hexagonal Zr5AgSb3 (P63/mcm) was studied in GGA-PBE, where its cell length a equals 8.727 Å, its cell parameter along the c axis equals 5.897 Å, its density equals 7.935 g/cm^3 and its mean nearest-neighbour (NN) spacing equals 2.915 Å.

Within GGA-PBE, Tl2SnCl6 (Fm-3m) is found to have a cell length a of 10.28 Å, a density of 4.531 g/cm^3 and a mean nearest-neighbour (NN) spacing of 2.729 Å. In the lab, it shows a = 9.99 Å (K2PtCl6 type (J1_1)).

Within GGA-PBEsol, LiNb2AgO6 (R32) (-1% uniaxial strain along [0001]) is found to have a cell length a of 5.353 Å, a cell parameter along the c axis of 13.65 Å, a density of 5.833 g/cm^3, a mean nearest-neighbour (NN) spacing of 2.022 Å, a shortest center-to-vertex distance in the Nb coordination polyhedron of 1.979 Å and a longest center-to-vertex distance in the Nb coordination polyhedron of 1.993 Å.

orthorhombic La3Ni8B6 (Fmmm) was studied in GGA-PBE, where its cell length a equals 5.160 Å, its lattice parameter b equals 9.603 Å and its cell parameter along the c axis equals 16.88 Å.

Within GGA-PBE, rhombohedral Sb3As (R-3m) (under biaxial strain of +1.5% in the (0001) plane) is found to have a cell length a of 8.640 Å, a cell parameter along the c axis of 11.19 Å, a density of 6.062 g/cm^3, a mean nearest-neighbour (NN) spacing of 2.779 Å, a shortest center-to-vertex distance in the As coordination polyhedron of 2.779 Å and a longest center-to-vertex distance in the As coordination polyhedron of 2.779 Å.

Within r²SCAN, Mg2Zn5O7 (R3m) (at 8 GPa) is found to have a cell length a of 3.174 Å, a cell parameter along the c axis of 54.32 Å, a density of 5.126 g/cm^3, a mean nearest-neighbour (NN) spacing of 1.940 Å, a shortest center-to-vertex distance in the O coordination polyhedron of 1.930 Å and a longest center-to-vertex distance in the O coordination polyhedron of 1.950 Å.

Within GGA-PBEsol, orthorhombic ZrTi9Ge6 (Amm2) is found to have a cell length a of 5.178 Å, a lattice parameter b of 13.26 Å, a cell parameter along the c axis of 7.460 Å, a density of 6.211 g/cm^3, a mean nearest-neighbour (NN) spacing of 2.581 Å and a shortest center-to-vertex distance in the Zr coordination polyhedron of 2.664 Å.

tetragonal Ge5Sn (I-4m2) (+0.75% uniaxial strain parallel to [001]) was studied in GGA-PBEsol, where its cell length a equals 4.110 Å, its cell parameter along the c axis equals 17.66 Å, its density equals 5.365 g/cm^3, its mean nearest-neighbour (NN) spacing equals 2.508 Å, its shortest center-to-vertex distance in the Sn coordination polyhedron equals 2.609 Å and its longest center-to-vertex distance in the Sn coordination polyhedron equals 2.609 Å.